1. Gd<sub>5</sub>As<sub>2</sub>O<sub>10</sub>Cl [C2/m]: r2SCAN shifted to the HSE06 gap direct absorption edge (α = 1 μm⁻¹) 4.52 eV, computed absorption onset energy minus bandgap 0.04 eV, direct absorption edge (α = 10 μm⁻¹) 4.69 eV, optical absorption coefficient for vertical transitions at a wavelength of 589 nm 0.00 per μm, photovoltaic efficiency limit of a 0.5 μm film from direct optical transitions 0.0 %
2. CsAgIn<sub>2</sub>Cl<sub>8</sub> (cesium silver indium chloride) [R-3]: r2SCAN+rVV10 shifted to the HSE06 gap direct absorption edge (α = 1 μm⁻¹) 4.43 eV, computed absorption onset energy minus bandgap 0.55 eV, direct absorption edge (α = 10 μm⁻¹) 4.83 eV, optical absorption coefficient for vertical transitions at a wavelength of 589 nm 0.00 per μm, photovoltaic efficiency limit of a 0.5 μm film from direct optical transitions 0.0 %
3. SrPaCl<sub>6</sub> (strontium protactinium chloride) [C2/m]: r2SCAN+rVV10 shifted to the HSE06 gap direct absorption edge (α = 1 μm⁻¹) 4.58 eV, computed absorption onset energy minus bandgap 1.29 eV, direct absorption edge (α = 10 μm⁻¹) 6.51 eV, optical absorption coefficient for vertical transitions at a wavelength of 589 nm 0.00 per μm, photovoltaic efficiency limit of a 0.5 μm film from direct optical transitions 0.2 %
4. C<sub>28</sub>H<sub>36</sub>S<sub>2</sub> [P-1]: r2SCAN+rVV10 shifted to the HSE06 gap direct absorption edge (α = 1 μm⁻¹) 3.39 eV, computed absorption onset energy minus bandgap 0.03 eV, direct absorption edge (α = 10 μm⁻¹) 3.40 eV, optical absorption coefficient for vertical transitions at a wavelength of 589 nm 0.00 per μm, photovoltaic efficiency limit of a 0.5 μm film from direct optical transitions 1.7 %
5. Na<sub>2</sub>BeS<sub>2</sub> (sodium beryllium sulfide) [Ibam]: r2SCAN shifted to the HSE06 gap direct absorption edge (α = 1 μm⁻¹) 4.83 eV, computed absorption onset energy minus bandgap 0.20 eV, direct absorption edge (α = 10 μm⁻¹) 5.30 eV, optical absorption coefficient for vertical transitions at a wavelength of 589 nm 0.00 per μm, photovoltaic efficiency limit of a 0.5 μm film from direct optical transitions 0.0 %
6. Sr<sub>2</sub>HTeF [I-4m2]: r2SCAN shifted to the HSE06 gap direct absorption edge (α = 1 μm⁻¹) 3.11 eV, computed absorption onset energy minus bandgap 0.37 eV, direct absorption edge (α = 10 μm⁻¹) 3.97 eV, optical absorption coefficient for vertical transitions at a wavelength of 589 nm 0.00 per μm, photovoltaic efficiency limit of a 0.5 μm film from direct optical transitions 3.1 %
7. Li<sub>4</sub>CuAl<sub>3</sub>O<sub>8</sub> (lithium copper aluminum oxide) [R-3m]: r2SCAN shifted to the HSE06 gap direct absorption edge (α = 1 μm⁻¹) 2.94 eV, computed absorption onset energy minus bandgap 0.28 eV, direct absorption edge (α = 10 μm⁻¹) 3.03 eV, optical absorption coefficient for vertical transitions at a wavelength of 589 nm 0.00 per μm, photovoltaic efficiency limit of a 0.5 μm film from direct optical transitions 5.2 %
8. Cs<sub>3</sub>LaNd<sub>2</sub>Se<sub>6</sub> (cesium lanthanum neodymium selenide) [C2/m]: r2SCAN+rVV10 shifted to the HSE06 gap (remark: 4f levels left out) direct absorption edge (α = 1 μm⁻¹) 3.13 eV, computed absorption onset energy minus bandgap 0.44 eV, direct absorption edge (α = 10 μm⁻¹) 3.26 eV, optical absorption coefficient for vertical transitions at a wavelength of 589 nm 0.00 per μm, photovoltaic efficiency limit of a 0.5 μm film from direct optical transitions 2.8 %
9. SbOF<sub>3</sub> [Imma]: r2SCAN+rVV10 shifted to the HSE06 gap direct absorption edge (α = 1 μm⁻¹) 4.75 eV, computed absorption onset energy minus bandgap 0.66 eV, direct absorption edge (α = 10 μm⁻¹) 5.83 eV, optical absorption coefficient for vertical transitions at a wavelength of 589 nm 0.00 per μm, photovoltaic efficiency limit of a 0.5 μm film from direct optical transitions 0.0 %
10. In3SCl7 [P3m1]: r2SCAN+rVV10 shifted to the HSE06 gap direct absorption edge (α = 1 μm⁻¹) 4.13 eV, computed absorption onset energy minus bandgap 0.17 eV, direct absorption edge (α = 10 μm⁻¹) 4.70 eV, optical absorption coefficient for vertical transitions at a wavelength of 589 nm 0.00 per μm, photovoltaic efficiency limit of a 0.5 μm film from direct optical transitions 0.0 %
11. UBr2F2 [#12]: r2SCAN+rVV10 shifted to the HSE06 gap direct absorption edge (α = 1 μm⁻¹) 3.12 eV, computed absorption onset energy minus bandgap 0.04 eV, direct absorption edge (α = 10 μm⁻¹) 4.87 eV, optical absorption coefficient for vertical transitions at a wavelength of 589 nm 0.00 per μm, photovoltaic efficiency limit of a 0.5 μm film from direct optical transitions 3.1 %
12. YAcO2S [P4mm]: r2SCAN shifted to the HSE06 gap direct absorption edge (α = 1 μm⁻¹) 4.60 eV, computed absorption onset energy minus bandgap 0.16 eV, direct absorption edge (α = 10 μm⁻¹) 5.04 eV, optical absorption coefficient for vertical transitions at a wavelength of 589 nm 0.00 per μm, photovoltaic efficiency limit of a 0.5 μm film from direct optical transitions 0.0 %
13. Sm(NH<sub>2</sub>SO<sub>3</sub>)<sub>3</sub>·H<sub>2</sub>O [P-1]: r2SCAN+rVV10 shifted to the HSE06 gap (remark: 4f levels left out) direct absorption edge (α = 1 μm⁻¹) 7.18 eV, computed absorption onset energy minus bandgap 0.11 eV, direct absorption edge (α = 10 μm⁻¹) 8.51 eV, optical absorption coefficient for vertical transitions at a wavelength of 589 nm 0.00 per μm, photovoltaic efficiency limit of a 0.5 μm film from direct optical transitions 0.0 %
14. Ra(PF<sub>6</sub>)<sub>2</sub> [P1]: r2SCAN+rVV10 shifted to the HSE06 gap direct absorption edge (α = 1 μm⁻¹) 10.54 eV, computed absorption onset energy minus bandgap 0.74 eV, direct absorption edge (α = 10 μm⁻¹) 11.00 eV, optical absorption coefficient for vertical transitions at a wavelength of 589 nm 0.00 per μm, photovoltaic efficiency limit of a 0.5 μm film from direct optical transitions 0.0 %
15. cobalt niobate [P4<sub>2</sub>/mnm]: r2SCAN+U shifted to the HSE06 gap direct absorption edge (α = 1 μm⁻¹) 3.19 eV, computed absorption onset energy minus bandgap 0.04 eV, direct absorption edge (α = 10 μm⁻¹) 3.66 eV, optical absorption coefficient for vertical transitions at a wavelength of 589 nm 0.00 per μm, photovoltaic efficiency limit of a 0.5 μm film from direct optical transitions 2.8 %
16. Cr(NH<sub>3</sub>)F<sub>3</sub> [Aem2]: r2SCAN+U+rVV10 shifted to the HSE06 gap direct absorption edge (α = 1 μm⁻¹) 5.67 eV, computed absorption onset energy minus bandgap 0.52 eV, direct absorption edge (α = 10 μm⁻¹) 6.89 eV, optical absorption coefficient for vertical transitions at a wavelength of 589 nm 0.00 per μm, photovoltaic efficiency limit of a 0.5 μm film from direct optical transitions 0.0 %